DFT results

Calculations on a Cr atom occupying a Ga lattice site (CrGa) in monoclinic gallia (charge +1, spin 1, on the Ga site with 6 O at a mean 2.00 Å, about Cs symmetry, nucleus: Cr with 6 O at 1.85 to 2.02 Å, part of the defect and with the most spin) with r2SCAN on HSE06 geometries (remark: transition-metal guests' couplings missed their lab check; the orbital term is left out, and may be large; in a test radical the isotropic part was over 25% off the all-electron value) yield an anisotropic hyperfine constant b of ⁵³Cr (A∥ = a + 2b) of -8.19 MHz.